Q: What does r²SCAN give for Y2Au4InAl3 [P-4m2]?
A: The mean Bader basin volume (Y) is 16.8 Å³, the mean Bader basin volume (Au) is 30.5 Å³, the mean Bader basin volume (In) is 20.0 Å³ and the mean Bader basin volume (Al) is 9.1 Å³.

Task: estimate the r²SCAN result for MnRh2Zn6 [C2/m].
Answer: theoretical band gap 0.0 eV

Task: estimate the r²SCAN result for Rb4Hf5O12 [P-3m1].
Answer: mean Bader charge (Rb) 0.82 e, mean Bader charge (Hf) 2.65 e and mean Bader charge (O) -1.38 e

Task: estimate the r²SCAN result for Mn2CoGaC [P4/mmm].
Answer: mean Bader charge (Mn) 0.78 e, mean Bader charge (Co) 0.21 e, mean Bader charge (Ga) -0.29 e and mean Bader charge (C) -1.48 e

Task: estimate the r2SCAN+U result for NH4VP2O7 [P21/c].
Answer: energy of formation -1.9 eV per atom

Task: estimate the r²SCAN result for CoRh2Al8 [Immm].
Answer: resistivity times mean free path along worst axis 25.7 ×10⁻¹⁶ Ω m²

Q: What does HSE06 give for GaSnIrS2 [Cm]?
A: The theoretical band gap is 1.4 eV.

Q: What does r²SCAN give for RbTl4F5 [I4/m]?
A: The distance to the next valence band is 0.15 eV.

Q: What does r²SCAN give for Ti2Mo [C2/m]?
A: The mean Bader charge (Ti) is 0.82 e and the mean Bader charge (Mo) is -1.64 e.

Q: What does r2SCAN shifted to the HSE06 gap give for PbHfV2O8 [P-3m1]?
A: The refractive index at long wavelengths is 2.03, the electronic permittivity is 4.12, the refractive index at 589 nm is 2.09, the birefringence at long wavelengths is 0.092, the birefringence at 589 nm is 0.089 and the Abbe number is 25.

Q: What does r2SCAN+rVV10 give for CaLaN [P3m1]?
A: The wavelength (dip in reflectance) is 440 nm and the reflectance (dip in reflectance) is 16 %.

Task: estimate the r²SCAN result for Ce3(BO3)S3 [P-1].
Answer: field gradient Vzz (B) 2.67 ×10²¹ V/m², field gradient's asymmetry (B) 0.01, quadrupole coupling size (B) 2.62 MHz and highest NQR line (B) 1.31 MHz

Q: What does r2SCAN+rVV10 give for C12H14Br2I4N2Pb [P21/c]?
A: The bulk over shear modulus is 2.65, the longitudinal sound speed is 2.45 km/s, the transverse sound speed is 1.23 km/s, the mean sound speed is 1.38 km/s, the Debye temperature is 163 K and the minimum lattice thermal conductivity is 0.43 W/(m K).

Task: estimate the r²SCAN result for Zr2Co2Ir2ZnAl [P-4m2].
Answer: sizes of spin moments (with spin-orbit coupling, Co) 1.35 μB

Task: estimate the r2SCAN+rVV10 result for C6H2BrF3 [Pc].
Answer: nearest neighbours (C–H) 1.08 Å, nearest neighbours (C–F) 1.34 Å, nearest neighbours (C–C) 1.38 Å and nearest neighbours (C–Br) 1.87 Å

Q: What does r²SCAN give for potassium carbide [I41/acd]?
A: The field gradient Vzz (K) is -1.12 ×10²¹ V/m², the field gradient's asymmetry (K) is 0.51, the quadrupole coupling size (K) is 1.64 MHz, the highest NQR line (K) is 0.854 MHz, the field gradient Vzz (C) is -6.61 ×10²¹ V/m² and the field gradient's asymmetry (C) is 0.02.

Task: estimate the HSE06 result for C12H24MgO2 [P-1].
Answer: theoretical least direct gap 4.73 eV and theoretical band gap with spin-orbit coupling 4.67 eV

Q: What does r²SCAN give for La3Cu4Ge2 [C2/m]?
A: The states at the Fermi level is 0.33 per eV per atom.

Q: What does r²SCAN give for Sr5Ga5Bi [P-6m2]?
A: The resistivity times mean free path along worst axis is 159 ×10⁻¹⁶ Ω m².

Task: estimate the r2SCAN+U+rVV10 result for KAgMoBr6 [C2/c].
Answer: mean Bader basin volume (K) 21.9 Å³, mean Bader basin volume (Ag) 18.0 Å³, mean Bader basin volume (Mo) 15.2 Å³ and mean Bader basin volume (Br) 38.1 Å³

Q: What does r2SCAN+rVV10 shifted to the HSE06 gap give for C12H10N4O3 [P-1]?
A: The onset of direct absorption at 1 per μm is 2.86 eV, the theoretical onset above band gap is 0.13 eV, the onset of direct absorption at 10 per μm is 3.76 eV, the direct absorption at 589 nm is 0.00 per μm and the efficiency of an ideal solar cell 0.5 μm thick by direct absorption is 5.9 %.

Q: What does r²SCAN give for VAl14 [P42/mnm]?
A: The interband ε2 (0.5 eV) is 199, the interband ε2 (0.75 eV) is 133, the interband ε2 (1 eV) is 107, the interband ε2 (1.25 eV) is 83, the interband ε2 (1.5 eV) is 68 and the interband ε2 (2 eV) is 48.

Task: estimate the r²SCAN result for Ru3PdGa4 [Pmmm].
Answer: electrons per atom (filled shells, Ru 4d) 7.5, band centre from the Fermi level (filled shells, Ru 4d) -2.10 eV, electrons per atom (filled shells, Pd 4d) 9.3, band centre from the Fermi level (filled shells, Pd 4d) -3.69 eV, electrons per atom (filled shells, Ga 4s) 0.9 and band centre from the Fermi level (filled shells, Ga 4s) -7.58 eV

Q: What does r²SCAN give for DyYCu2O2Se2 [P4mm]?
A: The electron density of states mass is 0.28 m_e, the effective density of conduction states at 300 K is 3.7e+18 per cm³, the distance to the next conduction band is 0.55 eV, the hole mass is 0.85 m_e, the hole density of states mass is 2.5 m_e and the effective density of valence states at 300 K is 1e+20 per cm³.